{"formula": "LaLuH₂O₂S₂", "sg": "Pm", "xc": "HSE06+BSE", "remark": "doubtful", "binding energy of the lowest direct exciton [eV]": 0.488, "refractive index at 589 nm with excitons": 2.323}
{"formula": "Ir₃Ge", "sg": "Pm3̄m", "xc": "HISS", "remark": "without LO-TO splitting", "highest zone-center phonon [cm-1]": 201}
{"formula": "La₂ZnSi", "sg": "P4/mmm", "xc": "SevenNet-0 (machine-learned potential)", "volume [Å³/atom]": 25.9}
{"formula": "SrPtO3", "sg": "P6322", "xc": "r2SCAN+D3(BJ)", "remark": "without LO-TO splitting", "highest zone-center phonon [cm-1]": 636}
{"formula": "Ru9Co", "sg": "P-6m2", "xc": "PBEsol+DMFT", "largest lasting moment of a d shell in the paramagnet [μB]": 0.610, "largest instantaneous moment of a d shell [μB]": 1.620, "mass enhancement of the quasiparticles": 1.393}
{"formula": "C₁₄H₂₄N₂NiO₁₅P₄", "sg": "C2/c", "case": "-1% isotropic strain within the (001) plane", "xc": "N12-SX", "magnetic moment [μB/atom]": 0.03}
{"formula": "Sc₂Co₄SnGe", "sg": "P4/nmm", "xc": "r2SCAN meta-GGA", "bulk modulus [GPa]": 152}
{"formula": "Sc5Ga4", "sg": "C2/m", "case": "on the lattice of Sc5Pb4", "xc": "r2SCAN meta-GGA", "density of states within about 0.2 eV of the Fermi level [states/eV per atom]": 0.910}
{"formula": "ScCoTiSi₂", "sg": "C2/m", "xc": "PET-OMat-S (machine-learned potential)", "bulk modulus [GPa]": 138}
{"formula": "TaNbCN", "sg": "R3̄m", "xc": "PET-OMat-S (machine-learned potential)", "remark": "without LO-TO splitting", "highest zone-center phonon [cm-1]": 696}
{"formula": "CaTa₂Sb₂O₁₁", "sg": "Cm", "xc": "r2SCAN meta-GGA", "density [g/cm³]": 5.693, "mean distance to the nearest neighbour [Å]": 1.902, "lattice constant a [Å]": 9.247, "lattice constant b [Å]": 5.890, "lattice constant c [Å]": 9.169, "β of the conventional cell [°]": 106.3}
{"formula": "Fe3Pt2", "sg": "I4/mmm", "case": "on the lattice of Fe3Co2", "xc": "WC", "density of states within about 0.2 eV of the Fermi level [states/eV per atom]": 1.034, "spin polarisation near the Fermi level [%]": 2.76, "largest spin moment on one atom [μB]": 2.124}
{"formula": "CZTS", "sg": "C2", "xc": "evGW0@r2SCAN", "calculated band gap [eV]": 0.83}
{"formula": "ZrSnSe2Te2", "sg": "P2/m", "xc": "rVV10", "density [g/cm³]": 5.706, "mean distance to the nearest neighbour [Å]": 2.842, "lattice constant a [Å]": 6.362, "lattice constant b [Å]": 3.900, "lattice constant c [Å]": 7.317, "β of the conventional cell [°]": 92.49}
{"formula": "ceria (CeO₂)", "xc": "r2SCAN-L", "calculated band gap [eV]": 1.86, "measured": "band gap 3.19 eV"}
{"formula": "Mg₄IrPtAl₂", "sg": "P6̄m2", "case": "P = 4 GPa", "xc": "mBEEF", "density of states within about 0.2 eV of the Fermi level [states/eV per atom]": 0.419}
{"formula": "YAgCd", "sg": "C2/m", "xc": "HSE06 hybrid DFT", "remark": "doubtful: it relaxed to a cell whose proportions differ from the given one's by over 8%", "calculated band gap [eV]": 0.00}
{"formula": "Ag₃TlGa₂Se₆", "sg": "I4̄", "xc": "r2SCAN meta-GGA", "hole mass (harmonic mean over directions) [m_e]": 0.139}
{"formula": "CdTlN₃O₆", "sg": "R3", "xc": "r2SCAN meta-GGA", "remark": "doubtful", "hole mass (harmonic mean over directions) [m_e]": 1.528}
{"formula": "MoVTe₄", "sg": "P3̄m1", "case": "-1% isotropic strain within the (0001) plane", "xc": "rev-vdW-DF2", "density of states within about 0.4 eV of the Fermi level [states/eV per atom]": 0.419, "spin polarisation near the Fermi level [%]": -8.21, "largest spin moment on one atom [μB]": 0.815, "energy relative to the unstrained cell [meV/atom]": 2.207, "mean in-plane stress, positive in tension [GPa]": -1.333}
{"formula": "TaVGe", "sg": "Imma", "case": "-0.8% axial strain in the [100] direction", "xc": "PET-OMat-S (machine-learned potential)", "volume [Å³/atom]": 15.3}
{"formula": "Sr₂CaGa₂As₄", "sg": "C2/m", "xc": "HSE06 hybrid DFT", "calculated smallest direct gap [eV]": 0.455}
{"formula": "Ga₂SeS", "sg": "P2/m", "case": "+0.5% axial strain in the [010] direction", "xc": "AK13", "electron effective mass [m_e]": 0.48}
{"formula": "TiNb₂Mo₃", "sg": "Cmmm", "case": "+1.5% equibiaxial strain in (010), other strain components zero", "xc": "r2SCAN meta-GGA", "calculated band gap [eV]": 0.00}